Calculated properties

We ran r²SCAN on the (111) facet of cubic Co8La3 in No. 229 and found that its γ_surf is 1.21 J/m².

We ran r2SCAN+rVV10 on the (130) facet of monoclinic Sr4Sb2Se in No. 9 (remark: may be polar) and found that its γ_surf is 0.73 J/m².

When the (110) facet of rutile MgF2 is calculated with r²SCAN, the γ_surf is 0.78 J/m².

We ran GGA-PBEsol on the (211) surface of Hf2ReB2 in P4/mbm and found that its γ_surf is 3.33 J/m².